With r2SCAN, we obtain for Mg4SSe3 (Pm-3m) (at 3 GPa) a computed minimum vertical band gap of 2.647 eV.

Calculations on BaMgSbF (P4/nmm) with N12-SX yield a computed minimum vertical band gap of 1.452 eV.

Calculations on Na₂SrSiO₄ (I4̄2m) with evGW@r²SCAN yield a computed minimum vertical band gap of 7.939 eV.

With HSE06, we obtain for ordered CdS₀.₅Se₀.₅ (P4̄m2) (ε_biax = +4.5% in the (110) plane, all other strains zero) a computed minimum vertical band gap of 1.444 eV.

With HSE06, we obtain for CuAu-I ordered In₀.₅Ga₀.₅As a computed minimum vertical band gap of 0.671 eV. As measured, In0.5Ga0.5As (alloy, F-43m) has a band gap of 0.81 eV.

Calculations on HfSeH2 (Pmn21) with TPSS yield a computed minimum vertical band gap of 0.644 eV.

With DD-RSH-CAM, we obtain for BiAlF6 (R-3) (on the lattice of BiGaF6) a computed minimum vertical band gap of 10.32 eV.

Calculations on wolframite-type InVO4 (P2/c) (-1.5% biaxial strain in the (001) plane) with HSE06 yield a computed minimum vertical band gap of 3.031 eV.

With HSE06, we obtain for Mg₃Zn₄S₇ (R3m) a computed minimum vertical band gap of 3.449 eV and a harmonic average of the effective mass of holes over crystal directions of 0.621 m_e.

With sX-LDA, we obtain for ordered ZnAl₁.₅In₀.₅O₄ (R3̄m) a computed minimum vertical band gap of 4.610 eV.

With PBEsol, we obtain for K2Na2OSe (P4mm) (-1.6% biaxial strain in the (100) plane) a computed minimum vertical band gap of 1.850 eV.

With DD-RSH-CAM, we obtain for BaAlGaB2O7 (R3) (-1.2% uniaxial strain along [11-20]) a computed minimum vertical band gap of 8.916 eV.

With PBE0, we obtain for B4P3Sb (Amm2) (+0.75% uniaxial strain along [100]) a computed minimum vertical band gap of 2.018 eV.

With AM05, we obtain for Sc₂In₂YN₅ (R3̄m) a computed minimum vertical band gap of 1.107 eV.

With HISS, we obtain for Ga₅Al₂As₄Sb₃ (R3m) a computed minimum vertical band gap of 0.631 eV and a harmonic average of the effective mass of holes over crystal directions of 0.192 m_e.

Calculations on ordered Sr₀.₇₅Ca₀.₂₅Br₂ (I4/mmm) (under uniaxial strain of +3% in the [001] direction, other dimensions fixed) with HSE06 yield a computed minimum vertical band gap of 5.117 eV, an energy relative to the unstrained structure of 5.607 meV/atom and a uniaxial stress σ (positive in tension) of 1.759 GPa.